Task: estimate the vdW-DF-cx result for Mn2P2S3Se3 (R3) (+3% biaxial strain in the (0001) plane, other dimensions held).
Answer: magnetization M 0.00 μB/atom

Task: estimate the TPSS result for Nb2MoRu9 intermetallic (P4/mmm, tetragonal) (at p = 4 GPa).
Answer: D(E) averaged from about 0.4 eV below to about 0.4 eV above EF 1.011 states/eV per atom

Q: What does LDA give for Ni3Sn2Bi2 intermetallic (C2/m, monoclinic) (+1.5% biaxial strain in (001), no Poisson relaxation)?
A: The D(E) averaged from about 0.2 eV below to about 0.2 eV above EF is 0.479 states/eV per atom, the strain energy per atom is 6.438 meV/atom and the ⟨σ∥⟩ (tension positive) is 3.364 GPa.

Q: What does PET-OMAD-S+D3(BJ) (machine-learned potential) give for 2H-gallium antimonide (biaxial ε∥ = +1%, (0001) plane)?
A: The frequency of the lowest Γ-point optical mode (negative values denote imaginary frequencies) is 37.00 cm-1.

Q: What does PBEsol give for the magnesium tin arsenide MgSnAs2 (R3m, rhombohedral) (-0.75% [11-20] uniaxial strain)?
A: The strain energy per atom is 0.250 meV/atom and the σ (uniaxial, tension positive) is -0.392 GPa.

Q: What does WC give for GeSi5 (Pmma, orthorhombic) (-1.6% [010] uniaxial strain)?
A: The theoretical Eg (direct) is 0.414 eV.

Task: estimate the PBEsol result for InGaPSb (Pmm2, orthorhombic) (biaxial ε∥ = +0.8%, (010) plane).
Answer: longest Sb bond length in the first coordination shell 2.773 angstrom and out-of-plane strain ε⊥ for the (010) orientation -0.485 %

Q: What does PBEsol give for the tantalum niobium carbide Ta5NbC6 (Pmmm, orthorhombic) (biaxial ε∥ = +0.75%, (001) plane)?
A: The lattice constant a is 3.163 angstrom, the unit cell dimension b is 4.476 angstrom, the c-axis lattice parameter is 9.377 angstrom, the calculated density is 13.38 g cm⁻³, the nearest-neighbor distance averaged over all atoms is 2.220 angstrom and the shortest Ta–neighbor distance in the first coordination shell is 2.214 angstrom.